With r²SCAN, we obtain for tetragonal BaCa$_{2}$PAs in P4mm, No. 99 an electron effective mass of 0.36 electron masses.
With PBEsol, we obtain for tetragonal Sn$_{4}$ZnTe$_{5}$ in I4, No. 79 a density of states within about 0.2 eV of the Fermi level of 0.143 states/eV per atom, a shear modulus (Hill average) of 20.57 GPa, a Young's modulus (Hill average) of 53.40 GPa, an elastic constant C11 of 94.77 GPa, an elastic constant C12 of 42.10 GPa and an elastic constant C13 of 6.39 GPa.
Calculations on tetragonal AgCd$_{2}$InO$_{4}$ in I$\bar{4}$2m, No. 121 with LDA (remark: without LO-TO splitting) yield a highest zone-center phonon of 570 cm⁻¹.
With MACE-MPA-0 (machine-learned potential), we obtain for hexagonal ZrNb$_{5}$N$_{6}$ in P$\bar{6}$m2, No. 187 a volume of 11.0 Å³ per atom.
With r2SCAN+SOC, we obtain for La4Ga2Si3Ge3 in C2 (remark: doubtful: it includes the strain energy of another functional's geometry) a formation energy of -0.78 eV per atom.
Experiment gives unstrained MgGeP2 (sphalerite, F-43m) a band gap of 2.0 eV. Calculations on chalcopyrite MgGeP$_{2}$ (-2% biaxial strain in the (100) plane) with LDA yield a theoretical band gap of 1.11 eV.
With PBEsol+SOC, we obtain for hexagonal ZrCuAl in P6$_{3}$/mmc, No. 194 (on the lattice of TiCuAl) a theoretical band gap of 0.00 eV.
Calculations on orthorhombic Y$_{2}$Sc in Cmcm, No. 63 with r²SCAN yield an electron-phonon coupling constant λ of 0.720 and an electrons' mean free path at 300 K of 1.518 nm.
Calculations on CsLiMgS2 in I-4m2 with MACE-MPA-0+D3(BJ) (machine-learned potential) (remark: without LO-TO splitting) yield a highest zone-center phonon of 402 cm⁻¹.
Calculations on orthorhombic Ti$_{3}$Ge$_{4}$Si$_{2}$ in C222, No. 21 with PBEsol (remark: without LO-TO splitting) yield a highest zone-center phonon of 357 cm⁻¹.
With PET-OMat-S (machine-learned potential), we obtain for orthorhombic AlBP$_{2}$ in Pmn2$_{1}$, No. 31 (+0.75% uniaxial strain along [100]) a volume of 16.0 Å³ per atom.
Calculations on rhombohedral Hf$_{2}$V$_{3}$Co in R$\bar{3}$m, No. 166 with SevenNet-0 (machine-learned potential) yield a formation energy of -0.16 eV per atom.
Calculations on orthorhombic ordered Cd$_{0.75}$Zn$_{0.25}$Te in Amm2, No. 38 (+3% uniaxial strain along [100], other dimensions held) with HLE16 yield a theoretical band gap of 1.43 eV.
With SCAN, we obtain for Zn2CdGe3As6 in C2 a density of states within about 0.4 eV of the Fermi level of 0.106 states/eV per atom.
With r²SCAN, we obtain for MoHfSe₄ in C2/m a magnetic moment of 0.34 μB per atom.
Measurements on Au (Fm-3m) find a band gap of 0 eV (a metal, no gap). With revTPSS, we obtain for Au in Fm-3m a theoretical band gap of 0.00 eV.
With r²SCAN, we obtain for CrMo2Rh6Pt3 in C2/m a formation energy of -0.25 eV per atom.
Calculations on L12 FePd$_{3}$ (+1.5% biaxial strain in the (110) plane) with r²SCAN yield a lowest optical phonon at the zone centre (negative if imaginary) of 118.5 cm⁻¹.
With r2SCAN+D3(BJ), we obtain for trigonal Sn$_{3}$SeS$_{5}$ in P3m1, No. 156 a formation energy of -0.57 eV per atom.
With HSE06, we obtain for hexagonal Ca$_{3}$SeC$_{3}$ in P$\bar{6}$m2, No. 187 (-1.5% uniaxial strain along [0001]) a theoretical band gap of 1.95 eV.
With r²SCAN, we obtain for hexagonal CdZnSSe in P6$_{3}$mc, No. 186 a density of 4.987 g/cm³, a mean distance to the nearest neighbour of 2.416 Å, a lattice constant a of 4.074 Å, a lattice constant c of 13.38 Å and a mean distance from the Cd site to its 4 nearest neighbours of 2.555 Å.
Calculations on SnGe5Si2 in P3m1 with PBEsol yield a volume of 23.4 Å³ per atom.
Calculations on tetragonal Cu$_{2}$InGaS$_{4}$ in I$\bar{4}$, No. 82 (+1.8% shear strain between [001] and [110]) with WC yield an energy relative to the unstrained cell of 0.817 meV/atom and a shear stress of 0.737 GPa.
With LDA, we obtain for Zn4SSeTe2 in P3m1 a hole mass (harmonic mean over directions) of 0.224 m_e.